Simulation summary

Calculations on the Nb_{Mo} defect in GaMo₂C MAX phase (sublattice concentration 1/16) with HSE06 yield an energy of substitution of -1.10 eV. Calculations on the In_{Hg} defect (site 3 of 4) in monoclinic Zn₃Hg₄Se₂Te₅ in Cm (sublattice concentration 1/12) with r²SCAN+D3(BJ)-ATM+SOC (remark: doubtful: it includes the strain energy of another functional's geometry) yield an energy of substitution of -0.04 eV. With r²SCAN+rVV10, we obtain for the Cd_{Ga} defect (site 2 of 2) in orthorhombic Ga₄InTe₇ in Pmn2₁ (sublattice concentration 1/8) an energy of substitution of 0.10 eV. Calculations on the Te_{S} defect (site 4 of 6) in a sheet of Sb₃AsS₆ (sublattice concentration 1/18) with PET-OMat-S+D3(BJ) (machine-learned potential) yield an energy of substitution of 0.74 eV. With HSE06, we obtain for the Ti_{Eu} defect in tetragonal Bi₂EuO₄Br in P4/mmm (sublattice concentration 1/4) (remark: doubtful: it includes the strain energy of another functional's geometry) an energy of substitution of 1.85 eV. With AM05, we obtain for the Se_{As} defect (site 5 of 5) in monoclinic Al₅GaAs₅Sb in Pm (sublattice concentration 1/20) (remark: doubtful: it includes the strain energy of another functional's geometry) an energy of substitution of 0.42 eV. With HSE06, we obtain for the Sc_{Ti} defect in cubic Al₂RuTi in F4̄3m (sublattice concentration 1/16) (remark: doubtful: it includes the strain energy of another functional's geometry) an energy of substitution of 0.65 eV. Calculations on the Bi_{Ge} defect (site 2 of 3) in trigonal ordered Sn₀.₅Ge₀.₅Se in P3m1 (sublattice concentration 1/9) with PBEsol yield an energy of substitution of 0.32 eV. With r2SCAN, we obtain for the B_{Be} defect in tetragonal BeLi₂SiTe₄ in I4̄ (sublattice concentration 1/4) an energy of substitution of 3.14 eV. With HSE06, we obtain for Pt substituting for Ag in Ca2AgIn in Fm-3m (1 in 8) an energy of substitution of -0.84 eV. Calculations on the S_{F} defect in rhombohedral BaRhF₆ (barium hexafluoridorhodate(IV)) in R3̄m (sublattice concentration 1/18) with LDA (remark: doubtful: it includes the strain energy of another functional's geometry) yield an energy of substitution of 3.79 eV. Calculations on the B_{Si} defect in tetragonal ZnCuAgSiTe₄ in I4̄ (sublattice concentration 1/4) with MACE-MPA-0 (machine-learned potential) yield an energy of substitution of 1.16 eV. Calculations on Zn substituting for Li (site 1 of 2) in NaLi2InF6 in R3 (1 in 8) with r2SCAN yield an energy of substitution of 4.07 eV. Calculations on the P_{Te} defect (3-fold site) in Chevrel-phase Mo₃Te₄ (sublattice concentration 1/16) with r2SCAN yield an energy of substitution of 0.94 eV. With HSE06, we obtain for As substituting for Ge in BaIrGe in P4/nmm (1 in 16) an energy of substitution of -0.49 eV. Calculations on Ag substituting for Cu in Ca4Cu in P-1 (1 in 6) with PBEsol yield an energy of substitution of -0.48 eV.